Simulation summary

LAK on r2SCAN geometries run on a-InGaZnO4 at a low density of 5.53 g/cm³, In atom (neighbours O at 2.06, 2.19, 2.27 and 2.30 Å; nearest metal In at 3.19 Å; 2.27 Å from the defect) with the most spin in its sphere at an O vacancy (charge +1; the missing O was bonded to 1 In, 1 Ga and 1 Zn; nearest metals In at 2.3 Å, Zn at 2.3 Å, Ga at 2.6 Å, Zn at 3.2 Å and Zn at 3.4 Å) (remark: not checked against measurements; a learned potential made the glass; it may ionize in a larger cell; the isotropic part lacks core polarization) finished: isotropic ¹¹⁵In hyperfine coupling = 5472 MHz, principal ¹¹⁵In hyperfine value (smallest in size) = 5384 MHz, principal ¹¹⁵In hyperfine value (middle in size) = 5395 MHz, principal ¹¹⁵In hyperfine value (largest in size) = 5637 MHz
r2SCAN run on amorphous InGaO_x (In/Ga = 1/1), In atom (neighbours O at 2.11, 2.12, 2.15, 2.16, 2.21 and 2.43 Å; nearest metal Ga at 2.94 Å; 4.99 Å from the defect) at an O vacancy (charge +1; the missing O was bonded to 1 In and 2 Ga; nearest metals Ga at 1.7 Å, In at 1.9 Å, Ga at 2.6 Å, Ga at 3.3 Å and In at 3.4 Å) (remark: not checked against measurements; a learned potential made the glass; this method's Ga and In couplings were 30 to 70% too small in two measured radicals; the isotropic part lacks core polarization; this form is never the stable one in HSE06) finished: isotropic ¹¹⁵In hyperfine coupling = 48.5 MHz, principal ¹¹⁵In hyperfine value (smallest in size) = 46.5 MHz, principal ¹¹⁵In hyperfine value (middle in size) = 46.8 MHz, principal ¹¹⁵In hyperfine value (largest in size) = 52.1 MHz
HSE06 on r2SCAN geometries run on amorphous multicomponent oxide with In, Ga and Zn cations in a mole ratio of 1:2:1, In atom (neighbours O at 2.07, 2.11, 2.13, 2.16 and 2.20 Å; nearest metal Zn at 2.97 Å; 4.69 Å from the defect) at an O vacancy (charge +1; the missing O was bonded to 2 Ga and 1 Zn; nearest metals Zn at 1.8 Å, Ga at 1.8 Å, Ga at 2.9 Å, Ga at 3.2 Å and Ga at 3.2 Å) (remark: not checked against measurements; a learned potential made the glass; this method's Ga and In couplings were 30 to 70% too small in two measured radicals; the isotropic part lacks core polarization; this form is never the stable one in HSE06) finished: isotropic ¹¹⁵In hyperfine coupling = 52.4 MHz, principal ¹¹⁵In hyperfine value (smallest in size) = 49.3 MHz, principal ¹¹⁵In hyperfine value (middle in size) = 49.6 MHz, principal ¹¹⁵In hyperfine value (largest in size) = 58.3 MHz
r2SCAN run on amorphous multicomponent oxide with In, Ga and Zn cations in a mole ratio of 3:1:2, In atom (neighbours O at 2.14, 2.16, 2.18, 2.19, 2.27 and 2.28 Å; nearest metal Zn at 3.24 Å; 4.91 Å from the defect) at an O vacancy (charge +1; the missing O was bonded to 3 In; nearest metals In at 2.1 Å, In at 2.3 Å, In at 3.0 Å, Zn at 3.4 Å and Zn at 3.4 Å) (remark: not checked against measurements; a learned potential made the glass; it may ionize in a larger cell; this method's Ga and In couplings were 30 to 70% too small in two measured radicals; the isotropic part lacks core polarization; this form is never the stable one in HSE06) finished: isotropic ¹¹⁵In hyperfine coupling = 104 MHz, principal ¹¹⁵In hyperfine value (smallest in size) = 102 MHz, principal ¹¹⁵In hyperfine value (middle in size) = 102 MHz, principal ¹¹⁵In hyperfine value (largest in size) = 107 MHz
HSE06 on r2SCAN geometries run on amorphous multicomponent oxide with In, Ga and Zn cations in a mole ratio of 1:3:6, In atom (neighbours O at 2.07, 2.13, 2.14, 2.16 and 2.18 Å; nearest metal Ga at 3.06 Å; 4.21 Å from the defect) at an O vacancy (charge +1; the missing O was bonded to 1 Ga and 3 Zn; nearest metals Zn at 1.8 Å, Zn at 2.1 Å, Zn at 2.3 Å, Ga at 2.7 Å and Zn at 2.9 Å) (remark: not checked against measurements; a learned potential made the glass; this method's Ga and In couplings were 30 to 70% too small in two measured radicals; the isotropic part lacks core polarization; this form is never the stable one in HSE06) finished: isotropic ¹¹⁵In hyperfine coupling = 33.0 MHz, principal ¹¹⁵In hyperfine value (smallest in size) = 32.2 MHz, principal ¹¹⁵In hyperfine value (middle in size) = 32.7 MHz, principal ¹¹⁵In hyperfine value (largest in size) = 34.2 MHz
HSE06 on r2SCAN geometries run on amorphous multicomponent oxide with In, Ga and Zn cations in a mole ratio of 4:1:1, In atom (neighbours O at 2.05, 2.11, 2.15, 2.23, 2.30 and 2.62 Å; nearest metal Ga at 3.18 Å; 4.9 Å from the defect) at an O vacancy (charge +1; the missing O was bonded to 3 In and 1 Zn; nearest metals In at 2.2 Å, In at 2.3 Å, Zn at 2.6 Å, In at 2.6 Å and Ga at 3.3 Å) (remark: not checked against measurements; a learned potential made the glass; it may ionize in a larger cell; this method's Ga and In couplings were 30 to 70% too small in two measured radicals; the isotropic part lacks core polarization; this form is never the stable one in HSE06) finished: isotropic ¹¹⁵In hyperfine coupling = 111 MHz, principal ¹¹⁵In hyperfine value (smallest in size) = 110 MHz, principal ¹¹⁵In hyperfine value (middle in size) = 110 MHz, principal ¹¹⁵In hyperfine value (largest in size) = 113 MHz
HSE06 on r2SCAN geometries run on amorphous In-Ga-Zn oxide (In:Ga:Zn = 4:2:3), In atom (neighbours O at 2.12, 2.19, 2.19, 2.23, 2.24 and 2.47 Å; nearest metal Zn at 3.09 Å; 4.97 Å from the defect) at an O vacancy (charge +1; the missing O was bonded to 3 In and 1 Zn; nearest metals Zn at 2.0 Å, In at 2.1 Å, In at 2.6 Å, In at 3.1 Å and Zn at 3.6 Å) (remark: not checked against measurements; a learned potential made the glass; it may ionize in a larger cell; this method's Ga and In couplings were 30 to 70% too small in two measured radicals; the isotropic part lacks core polarization; this form is never the stable one in HSE06) finished: isotropic ¹¹⁵In hyperfine coupling = 221 MHz, principal ¹¹⁵In hyperfine value (smallest in size) = 216 MHz, principal ¹¹⁵In hyperfine value (middle in size) = 216 MHz, principal ¹¹⁵In hyperfine value (largest in size) = 231 MHz
HSE06 on r2SCAN geometries run on amorphous multicomponent oxide with In, Ga and Zn cations in a mole ratio of 2:1:1, In atom (neighbours O at 2.11, 2.17, 2.17, 2.18 and 2.21 Å; nearest metal Ga at 3.11 Å; 2.64 Å from the defect) at an O vacancy holding one H (charge 0; as H on metal; the missing O was bonded to 3 In and 1 Zn; nearest metals Ga at 1.7 Å, In at 1.8 Å, In at 2.3 Å, Zn at 2.9 Å and In at 3.6 Å) (remark: not checked against measurements; a learned potential made the glass; this method's Ga and In couplings were 30 to 70% too small in two measured radicals; the isotropic part lacks core polarization; this form is never the stable one in HSE06) finished: isotropic ¹¹⁵In hyperfine coupling = 125 MHz, principal ¹¹⁵In hyperfine value (smallest in size) = 121 MHz, principal ¹¹⁵In hyperfine value (middle in size) = 121 MHz, principal ¹¹⁵In hyperfine value (largest in size) = 133 MHz
HSE06 on r2SCAN geometries run on amorphous multicomponent oxide with In, Ga and Zn cations in a mole ratio of 2:3:1, In atom (neighbours O at 2.09, 2.12, 2.18, 2.19 and 2.26 Å; nearest metal Ga at 3.09 Å; 4.0 Å from the defect) at an O vacancy (charge +1; the missing O was bonded to 1 In, 2 Ga and 1 Zn; nearest metals Ga at 1.8 Å, Ga at 2.3 Å, In at 2.3 Å, Zn at 2.8 Å and Ga at 3.4 Å) (remark: not checked against measurements; a learned potential made the glass; this method's Ga and In couplings were 30 to 70% too small in two measured radicals; the isotropic part lacks core polarization; this form is never the stable one in HSE06) finished: isotropic ¹¹⁵In hyperfine coupling = 45.6 MHz, principal ¹¹⁵In hyperfine value (smallest in size) = 45.1 MHz, principal ¹¹⁵In hyperfine value (middle in size) = 45.5 MHz, principal ¹¹⁵In hyperfine value (largest in size) = 46.2 MHz
LAK on r2SCAN geometries run on amorphous In-Zn oxide (In:Zn = 1:3), In atom (neighbours O at 2.06, 2.10, 2.12, 2.21 and 2.27 Å; nearest metal Zn at 3.09 Å; 4.78 Å from the defect) at an O vacancy (charge +1; the missing O was bonded to 1 In and 3 Zn; nearest metals In at 1.9 Å, Zn at 2.2 Å, Zn at 2.5 Å, Zn at 2.5 Å and In at 3.3 Å) (remark: not checked against measurements; a learned potential made the glass; it may ionize in a larger cell; the isotropic part lacks core polarization; this form is never the stable one in HSE06) finished: isotropic ¹¹⁵In hyperfine coupling = 171 MHz, principal ¹¹⁵In hyperfine value (smallest in size) = 168 MHz, principal ¹¹⁵In hyperfine value (middle in size) = 169 MHz, principal ¹¹⁵In hyperfine value (largest in size) = 175 MHz
r2SCAN run on amorphous multicomponent oxide with In, Ga and Zn cations in a mole ratio of 1:1:2, In atom (neighbours O at 2.10, 2.12, 2.14, 2.20, 2.23 and 2.27 Å; nearest metal In at 3.07 Å; 4.95 Å from the defect) at an O vacancy (charge +1; the missing O was bonded to 1 Ga and 3 Zn; nearest metals Ga at 1.6 Å, Zn at 2.0 Å, Zn at 2.1 Å, Zn at 2.3 Å and Zn at 3.3 Å) (remark: not checked against measurements; a learned potential made the glass; this method's Ga and In couplings were 30 to 70% too small in two measured radicals; the isotropic part lacks core polarization; this form is never the stable one in HSE06) finished: isotropic ¹¹⁵In hyperfine coupling = 56.6 MHz, principal ¹¹⁵In hyperfine value (smallest in size) = 54.5 MHz, principal ¹¹⁵In hyperfine value (middle in size) = 54.5 MHz, principal ¹¹⁵In hyperfine value (largest in size) = 60.7 MHz
r2SCAN run on amorphous multicomponent oxide with In, Ga and Zn cations in a mole ratio of 5:1:6, In atom (neighbours O at 2.01, 2.06, 2.19, 2.20 and 2.40 Å; nearest metal In at 3.17 Å; 3.94 Å from the defect) at an O vacancy holding two H (charge +1; as one H on metal and a hydroxyl; the missing O was bonded to 2 In and 1 Ga; nearest metals Ga at 1.9 Å, In at 2.4 Å, In at 2.5 Å, Zn at 3.2 Å and Zn at 3.7 Å) (remark: not checked against measurements; a learned potential made the glass; this method's Ga and In couplings were 30 to 70% too small in two measured radicals; the isotropic part lacks core polarization; this form is never the stable one in HSE06) finished: isotropic ¹¹⁵In hyperfine coupling = 82.8 MHz, principal ¹¹⁵In hyperfine value (smallest in size) = 80.8 MHz, principal ¹¹⁵In hyperfine value (middle in size) = 81.5 MHz, principal ¹¹⁵In hyperfine value (largest in size) = 86.2 MHz
r2SCAN run on amorphous InZnO_x (In/Zn = 1/1), In atom (neighbours O at 2.08, 2.14, 2.15, 2.17 and 2.24 Å; nearest metal In at 3.16 Å; 2.18 Å from the defect) at an O vacancy (charge +1; the missing O was bonded to 4 In; nearest metals In at 1.9 Å, In at 2.2 Å, In at 2.7 Å, In at 2.7 Å and Zn at 3.1 Å) (remark: not checked against measurements; a learned potential made the glass; it may ionize in a larger cell; this method's Ga and In couplings were 30 to 70% too small in two measured radicals; the isotropic part lacks core polarization; this form is never the stable one in HSE06) finished: isotropic ¹¹⁵In hyperfine coupling = 427 MHz, principal ¹¹⁵In hyperfine value (smallest in size) = 412 MHz, principal ¹¹⁵In hyperfine value (middle in size) = 414 MHz, principal ¹¹⁵In hyperfine value (largest in size) = 456 MHz
LAK on r2SCAN geometries run on amorphous multicomponent oxide with In, Ga and Zn cations in a mole ratio of 3:2:1, In atom (neighbours O at 2.08, 2.09, 2.12, 2.16 and 2.17 Å; nearest metal In at 3.28 Å; 4.8 Å from the defect) at an O vacancy (charge +1; the missing O was bonded to 3 In; nearest metals In at 2.1 Å, In at 2.4 Å, In at 3.2 Å, In at 3.3 Å and Ga at 3.5 Å) (remark: not checked against measurements; a learned potential made the glass; it may ionize in a larger cell; the isotropic part lacks core polarization; this form is never the stable one in HSE06) finished: isotropic ¹¹⁵In hyperfine coupling = 245 MHz, principal ¹¹⁵In hyperfine value (smallest in size) = 242 MHz, principal ¹¹⁵In hyperfine value (middle in size) = 243 MHz, principal ¹¹⁵In hyperfine value (largest in size) = 252 MHz
LAK on r2SCAN geometries run on amorphous InZnO_x (In/Zn = 5/1), In atom (neighbours O at 2.08, 2.16, 2.18, 2.19 and 2.33 Å; nearest metal Zn at 3.12 Å; 2.14 Å from the defect) at an O vacancy (charge +1; the missing O was bonded to 3 In; nearest metals In at 1.9 Å, In at 2.0 Å, In at 2.1 Å, In at 3.5 Å and In at 3.8 Å) (remark: not checked against measurements; a learned potential made the glass; it may ionize in a larger cell; the isotropic part lacks core polarization; this form is never the stable one in HSE06) finished: isotropic ¹¹⁵In hyperfine coupling = 459 MHz, principal ¹¹⁵In hyperfine value (smallest in size) = 440 MHz, principal ¹¹⁵In hyperfine value (middle in size) = 442 MHz, principal ¹¹⁵In hyperfine value (largest in size) = 494 MHz
r2SCAN run on amorphous In-Zn oxide (In:Zn = 2:1), In atom (neighbours O at 2.06, 2.12, 2.14 and 2.38 Å; nearest metal Zn at 2.93 Å; 1.84 Å from the defect) with the most spin in its sphere at an O vacancy (charge +1; the missing O was bonded to 3 In; nearest metals In at 1.8 Å, In at 2.3 Å, In at 3.4 Å, In at 3.6 Å and In at 3.7 Å) (remark: not checked against measurements; a learned potential made the glass; it may ionize in a larger cell; this method's Ga and In couplings were 30 to 70% too small in two measured radicals; the isotropic part lacks core polarization; this form is never the stable one in HSE06) finished: isotropic ¹¹⁵In hyperfine coupling = 3512 MHz, principal ¹¹⁵In hyperfine value (smallest in size) = 3437 MHz, principal ¹¹⁵In hyperfine value (middle in size) = 3441 MHz, principal ¹¹⁵In hyperfine value (largest in size) = 3657 MHz
r2SCAN run on amorphous multicomponent oxide with In, Ga and Zn cations in a mole ratio of 1:3:2, In atom (neighbours O at 2.09, 2.10, 2.12, 2.20 and 2.33 Å; nearest metal Zn at 2.90 Å; 4.74 Å from the defect) at an O vacancy (charge +1; the missing O was bonded to 2 Ga and 1 Zn; nearest metals Ga at 1.6 Å, Zn at 1.9 Å, Ga at 2.5 Å, Ga at 3.0 Å and In at 3.5 Å) (remark: not checked against measurements; a learned potential made the glass; it may ionize in a larger cell; this method's Ga and In couplings were 30 to 70% too small in two measured radicals; the isotropic part lacks core polarization; this form is never the stable one in HSE06) finished: isotropic ¹¹⁵In hyperfine coupling = 377 MHz, principal ¹¹⁵In hyperfine value (smallest in size) = 372 MHz, principal ¹¹⁵In hyperfine value (middle in size) = 373 MHz, principal ¹¹⁵In hyperfine value (largest in size) = 386 MHz
HSE06 on r2SCAN geometries run on amorphous InGaO_x (In/Ga = 1/2), In atom (neighbours O at 2.12, 2.15, 2.19, 2.24 and 2.51 Å; nearest metal Ga at 2.97 Å; 3.71 Å from the defect) at an O vacancy (charge +1; the missing O was bonded to 1 In and 2 Ga; nearest metals Ga at 1.7 Å, In at 1.9 Å, Ga at 2.3 Å, In at 2.7 Å and Ga at 3.5 Å) (remark: not checked against measurements; a learned potential made the glass; this method's Ga and In couplings were 30 to 70% too small in two measured radicals; the isotropic part lacks core polarization; this form is never the stable one in HSE06) finished: isotropic ¹¹⁵In hyperfine coupling = 862 MHz, principal ¹¹⁵In hyperfine value (smallest in size) = 837 MHz, principal ¹¹⁵In hyperfine value (middle in size) = 839 MHz, principal ¹¹⁵In hyperfine value (largest in size) = 911 MHz
HSE06 on r2SCAN geometries run on amorphous InGaO_x (In/Ga = 3/1), In atom (neighbours O at 2.07, 2.07, 2.16, 2.29 and 2.29 Å; nearest metal Ga at 3.01 Å; 2.13 Å from the defect) at an O vacancy (charge +1; the missing O was bonded to 2 In and 1 Ga; nearest metals Ga at 1.8 Å, In at 2.1 Å, In at 2.7 Å, In at 2.9 Å and In at 3.7 Å) (remark: not checked against measurements; a learned potential made the glass; this method's Ga and In couplings were 30 to 70% too small in two measured radicals; the isotropic part lacks core polarization; this form is never the stable one in HSE06) finished: isotropic ¹¹⁵In hyperfine coupling = 353 MHz, principal ¹¹⁵In hyperfine value (smallest in size) = 323 MHz, principal ¹¹⁵In hyperfine value (middle in size) = 327 MHz, principal ¹¹⁵In hyperfine value (largest in size) = 409 MHz
r2SCAN run on amorphous InGaO_x (In/Ga = 2/1), metal with the most spin at an O vacancy (charge +1) (remark: not checked against measurements; a learned potential made the glass; this method's Ga and In couplings were 30 to 70% too small in two measured radicals; the isotropic part lacks core polarization; such forms are almost never the stable ones; most sites may ionize in a larger cell; some sites aren't minima in HSE06) finished: isotropic ¹¹⁵In hyperfine coupling (mean over 9 sites where that is In) = 2465 MHz, isotropic ¹¹⁵In hyperfine coupling (lowest of 9 sites where that is In) = 1479 MHz, isotropic ¹¹⁵In hyperfine coupling (highest of 9 sites where that is In) = 4152 MHz, scatter (1σ) of the isotropic ¹¹⁵In hyperfine coupling (over 9 sites where that is In) = 938 MHz
r2SCAN run on amorphous multicomponent oxide with In, Ga and Zn cations in a mole ratio of 2:1:2, In atom (neighbours O at 2.14, 2.14, 2.15, 2.16 and 2.18 Å; nearest metal Zn at 2.93 Å; 4.56 Å from the defect) at an O vacancy (charge +1; the missing O was bonded to 2 In and 1 Zn; nearest metals In at 2.0 Å, In at 2.1 Å, Zn at 2.3 Å, Zn at 2.9 Å and Ga at 3.6 Å) (remark: not checked against measurements; a learned potential made the glass; it may ionize in a larger cell; this method's Ga and In couplings were 30 to 70% too small in two measured radicals; the isotropic part lacks core polarization; this form is never the stable one in HSE06) finished: isotropic ¹¹⁵In hyperfine coupling = 116 MHz, principal ¹¹⁵In hyperfine value (smallest in size) = 115 MHz, principal ¹¹⁵In hyperfine value (middle in size) = 116 MHz, principal ¹¹⁵In hyperfine value (largest in size) = 117 MHz